DFT results

compound & symmetry & functional & calculated band gap [eV] \\
\hline
Ba2Zn(BO3)2 & R-3m & HSE06 & 5.66 \\
Co₂NiGe & I4/mmm & HSE06 & 0.00 \\
zinc orthotellurate & P2₁/c & r2SCAN & 2.02 \\
CsCuS & Pnma & HSE06 & 2.54 \\
KZn₄(PO₄)₃ & Pccn & HSE06 & 5.56 \\
Rb2AgMgCl5 & Cmc21 & HSE06 & 4.40 \\
Ca3ScTe4 & Cmmm & HSE06 & 0.00 \\
Cs₂SrZnCl₆ & Fm-3m & HSE06 & 5.86 \\
Ca₃Ir₂C & C2/c & r2SCAN & 0.00 \\
ordered In₀.₁₂₅Al₀.₈₇₅N & Cm & GW (G₀W₀@r2SCAN) & 5.12 \\
ScRhSn & P63/mmc & r2SCAN & 0.00 \\
ordered Mg₀.₁₂₅Zn₀.₈₇₅Se & F-43m & GW (G₀W₀@r2SCAN) & 2.81 \\
K₂PaNbO₆ & P4mm & HSE06 & 4.35 \\
AgNiTc₂O₈ & C2/m & HSE06 & 0.00 \\
BaSc₂S₄ & Pnma & HSE06 & 2.26 \\
Na3CrV3Se8 & R-3m & HSE06 & 0.00 \\
MnSn3S6 & P21/m & r2SCAN & 0.57 \\
CaBi₂SnO₆ & R3 & r2SCAN & 3.50 \\
Yb₂CuGe₄O₁₂ & P-1 & HSE06 & 4.31 \\
Sr₂Te₃O₈ & C2/c & r2SCAN & 4.18 \\
C7H8O3 & P21/c & r2SCAN+rVV10 & 4.48 \\
SrCaCu2Ge2 & P-3m1 & r2SCAN & 0.00 \\
Na₃ScNp₂Se₆ & C2/m & HSE06 & 1.35 \\
CsRbEu₂Sb₂ & P4mm & HSE06 & 1.48 \\
Ba₃NiO₅ & I4/mcm & HSE06 & 0.27 \\
C10H6Cl4CuF2N2 & P-1 & r2SCAN+rVV10 & 1.54 \\
Ba₃Ca₂Si₂N₆ & C2/c & HSE06 & 2.63 \\
BaSn(AsO₄)₂ & P-3 & r2SCAN & 3.64 \\
ordered PbI₀.₇₅Br₁.₂₅ & P3m1 & HSE06 & 3.01 \\
RhSbS & Pca2₁ & HSE06 & 1.52 \\
Sc₄Pd₃Au & R-3m & r2SCAN & 0.00 \\
CaP₁₅ & P-1 & HSE06 & 0.00 \\